DFT results

formula	symmetry	case	theory	theoretical direct band gap [eV]
C14H6Br2O2	P-1	at 2 GPa	r²SCANh	1.850
tetragonal Br4CaK2	I4/mmm	-	GW (G₀W₀@r²SCAN)	6.724